Task: estimate the harmonic transition-state theory on optB88-vdW//rev-vdW-DF2 result for the I-transfer step from adsorbed MoOI₂ to the Mo(111) surface, MoOI₂* → MoOI* + I* (remark: the same calculation in rev-vdW-DF2 missed its lab check on barriers; a bond is so stretched that an adsorbate may be little more than its pieces).
Answer: log10 k_fwd (s⁻¹) at 200 °C 11.2, log10 k_fwd (s⁻¹) at 300 °C 11.4 and log10 k_fwd (s⁻¹) at 400 °C 11.6

Task: estimate the harmonic transition-state theory on rev-vdW-DF2 result for the reaction Ru(CH2CHCHCH2)(PhEt)* → Ru(cyclo[C(CHCH3)CHCHCHCHCH])(CH2CHCHCH2)* + H* on Ru(0001) precovered with 1.3 PhEt per nm² (1.59 nm² cell, PhEt: ethylbenzene) (remark: this method missed its lab check on clean surfaces' barriers; may be too fast, as any rise to the separated fragments isn't counted).
Answer: log10 k_fwd (s⁻¹) at 200 °C 9.8, log10 k_fwd (s⁻¹) at 300 °C 10.3, log10 k_fwd (s⁻¹) at 400 °C 10.7 and log10(s_r) at 300 °C, with s_r the reactive sticking coefficient without blocking by the layer 0.0